Computed values

unmodified copper (111), ordered monolayer of the thiol C12H26S (R-SH → RS* + ½ H2, R = dodecyl), surface density 5.21 molecules per nm², 2 in each cell by optB88-vdW on rev-vdW-DF2 geometries (remark: not checked against measurements; noisy by about 0.05 eV) => bare-surface work function Φ<sub>0</sub> 5.09 eV
unmodified molybdenum (110), ordered monolayer of the carboxylic acid C11H5F17O2 (R-COOH → RCOO* + ½ H2, R = 1H,1H,2H,2H-perfluorodecyl), surface density 3.58 molecules per nm², 1 in each cell by optB88-vdW on rev-vdW-DF2 geometries (remark: not checked against measurements; noisy by about 0.05 eV) => bare-surface work function Φ<sub>0</sub> 4.85 eV
unmodified tungsten (110), ordered monolayer of the thiol C4H10S (R-SH → RS* + ½ H2, R = butyl), surface density 4.72 molecules per nm², 1 in each cell by optB88-vdW on rev-vdW-DF2 geometries (remark: not checked against measurements; noisy by about 0.05 eV) => bare-surface work function Φ<sub>0</sub> 5.07 eV
unmodified gold (111), ordered monolayer of the carboxylic acid C5H10O2 (R-COOH → RCOO* + ½ H2, R = butyl), surface density 3.92 molecules per nm², 2 in each cell by optB88-vdW on rev-vdW-DF2 geometries (remark: not checked against measurements; noisy by about 0.05 eV; without the herringbone reconstruction) => bare-surface work function Φ<sub>0</sub> 5.51 eV